With RPBE ΔSCF on r²SCAN+rVV10 geometries, we obtain for a surface Co atom (bonded to 9 Co, and to 2 C of the adsorbate; 0.1 Å above the adsorbate-free surface's top heavy atom; one of 2 alike) beside reacted PhSH (split into C6H5S (on Co) and H (on Co)) on bare Co(0001) (coverage 1.19 per nm²) (remark: its lab check passed, but had no case like this; other products may be lower; about the mean of a spin-split line) a Co 2p3/2 core-level shift with respect to the substrate line of -0.11 eV.

Calculations on an O vacancy with added 2 F near the interface of amorphous SiO2 on amorphous InGaZnO4 (6.4 Å into the amorphous InGaZnO4 from interface 1) with HSE (remark: one site in one model; a nearby site is lower; a lower state of another sort isn't counted; a lower structure may be missing; not checked against measurements) yield an energy change on passivation, atoms exchanged with F₂ molecules, Fermi level at midgap of amorphous InGaZnO₄ (negative if exothermic) of -5.07 eV and a passivation reaction energy (negative if exothermic) from 2 HF, releasing H₂, Fermi level at mid-gap of amorphous InGaZnO₄ of 0.74 eV.

With ωB97M(2)//PBE0-D3(BJ), we obtain for the gas-phase reaction Te(tBu)2 + HF → Te(tBu)F + isobutane (remark: not checked against measurements) an enthalpy of reaction at 298 K of 1.1 kJ mol⁻¹.

Calculations on Mg and Hf co-doped wurtzite GaN (8.33% and 8.33% of cation sites, respectively) (single-domain (0001) epitaxial film, -2% biaxial strain, alloy modeled by one Ga₄₀Mg₄Hf₄N₄₈ SQS) with GGA-PBEsol (remark: not checked against measurements) yield an elastic constant C11 of 331 GPa, an elastic constant C12 of 153 GPa, an elastic constant C13 of 111 GPa, an elastic constant C33 of 344 GPa and an elastic constant C44 of 74 GPa.